DFT results

Q: What does hybrid DFT (HSE06) give for HfO2:Zr (75 cat%) in the monoclinic P21/c phase (stress-free, one quasi-random Zr24Hf8O64 cell) (remark: not checked against measurements)?
A: The mean optical permittivity is 4.45.

Q: What does PBEsol + defect scattering theory give for interstitial Pt in CoSi2 [Fm-3m] (remark: not checked against measurements)?
A: The residual resistivity in the dilute limit is 6.53 μΩ cm per at.%.

Q: What does DFT (r2SCAN) give for a Si₂Ge≡Ge• centre near the SiO2/relaxed Si0.75Ge0.25(001) interface (0.9 Å into the Si0.75Ge0.25 from interface 1) (remark: one site in one model; one charge is only metastable; a lower electronic state wasn't relaxed; the same calculation in HSE06 failed its lab check on Si and SiC)?
A: The transition level above valence band of Si0.75Ge0.25 (+1/0) is -0.36 eV.

Q: What does ωB97X-D3(BJ) give for the gas-phase ligand exchange Ir(MeCp)(cod) + Al(CH3)3 → Ir(CH3)(cod) + Al(MeCp)(CH3)2 (cod: 1,5-cyclooctadiene)?
A: The Al-C distance (new bond in the second product) is 2.25 Å, the Al-C Mayer bond order (new bond in the second product) is 1.84 and the Hirshfeld charge on the Al in the second product is 0.49 e.

Q: What does BEEF-vdW on rescaled rev-vdW-DF2 geometries give for H at a subsurface interstitial site of the Al/Sc-terminated Al3Sc(111) surface (1.1 H atoms/nm², most stable site up to 2.15 Å deep) (remark: the same calculation in rev-vdW-DF2 missed its lab check on pure metals)?
A: The absorption energy (H taken from gaseous ½ H2, negative if exothermic) is 0.36 eV and the energy relative to H on the surface is 0.70 eV.

Task: estimate the ωB97M-V/SMD//B3LYP-D4 result for the aqueous cleavage of the Si-O bond of Si(CH=CH2)(OH)2-OSiH3 (a cluster model of a low-k film or a silane's monolayer) by acid hydrolysis with H3O⁺ (3 further explicit waters, etchant at 1 mol/L, associative path) (remark: this method missed its lab check; probably too high, as the hydronium must stay beside the bond).
Answer: Gibbs energy of the reactant complex relative to the separated reactants (25 °C) 34.7 kJ/mol, Gibbs energy of the first transition state relative to the separated reactants (Si-O forms and 2 H transfers, 25 °C) 86.3 kJ/mol, Gibbs energy of the intermediate relative to the separated reactants (adduct, 25 °C) 81.5 kJ/mol and Gibbs energy of the product complex relative to the separated reactants (25 °C) 49.7 kJ/mol

Q: What does RPBE at r2SCAN's lattice give for a Si–H defect pair (Si_Hf–H_i) in zircon-type HfSiO4 (charge +1, C1 symmetry, local vibrational mode: the 3rd highest of 3, a bend or wag of H across its bond to O, in a phonon gap) (remark: its lab check passed, but had no case like this)?
A: The harmonic wavenumber is 767 cm-1.

Task: estimate the RPBE//rev-vdW-DF2 result for *CH2CO → *CH2C + *O over Pt(111) (remark: not checked against measurements).
Answer: reaction energy (each species adsorbed separately) 1.06 eV

Task: estimate the r2SCAN ΔSCF result for a Sn–N defect pair (Sn_Hf–N_i) in monoclinic HfO2 (charge -1, on the O site with 3 Hf at 2.04 to 2.14 Å, atom: N with 1 O at 1.45 Å, 1 Sn at 2.06 Å and 2 Hf at 2.12 to 2.22 Å, part of the defect) (remark: such values missed their lab check).
Answer: core-level N 1s binding-energy shift (relative to N on O's site at charge -1) 2.32 eV, initial-state part of the N 1s shift (relative to N on O's site at charge -1) 2.13 eV and final-state (screening) part of the N 1s shift (relative to N on O's site at charge -1) 0.19 eV

Task: estimate the PBE0-D3(BJ)/SMD//B3LYP-D4 result for the aqueous cleavage of the Hf-O bond of Hf(OH)3-OSi(OH)3 (a cluster model of a silicate of Hf) by OH⁻ (3 further explicit waters, etchant at 1 mol/L, hydrolysis) (remark: this method missed its lab check; includes the metal's uptake of water; the metal may hold too few waters; forms with a further bridge, which can be much lower, were left out).
Answer: Gibbs energy of the reactant complex relative to the separated reactants (25 °C) -72.3 kJ/mol, Gibbs energy of the transition state relative to the separated reactants (Hf-O breaks, 25 °C) -27.0 kJ/mol and Gibbs energy of the product complex relative to the separated reactants (25 °C) -55.5 kJ/mol

Q: What does PBEsol (partly with r2SCAN force constants) + T-matrix and Boltzmann transport give for Nb on C's site in 3C-SiC [F-43m] (charge +1, Nb relaxed off the site, no free-carrier scattering, 1e20 defects/cm³) (remark: the same calculation in r2SCAN missed its lab check on dopants that give free carriers; from a small supercell, whose images affect the defect strongly)?
A: The mean phonon-defect scattering rate from the mass change alone (2 THz) is 0.78 ns⁻¹, the mean phonon-defect scattering rate from the mass change alone (3 THz) is 5.9 ns⁻¹, the mean phonon-defect scattering rate from the mass change alone (4 THz) is 38 ns⁻¹, the mean phonon-defect scattering rate from the mass change alone (6 THz) is 290 ns⁻¹, the mean phonon-defect scattering rate from the mass change alone (8 THz) is 83 ns⁻¹ and the mean phonon-defect scattering rate from the mass change alone (12 THz) is 78 ns⁻¹.

Task: estimate the DD-r2SCAN result for a H–H defect pair (H_i–H_i) in wurtzite BeO [P63mc, no. 186] (in its lowest form at each charge) (remark: the pair may not be bound; not checked against measurements).
Answer: lowest principal value of the elastic dipole (positive if it expands the crystal) (charge +2, Fermi level at the valence band top) 6.1 eV, middle principal value of the elastic dipole (positive if it expands the crystal) (charge +2, Fermi level at the valence band top) 8.2 eV and highest principal value of the elastic dipole (positive if it expands the crystal) (charge +2, Fermi level at the valence band top) 24.1 eV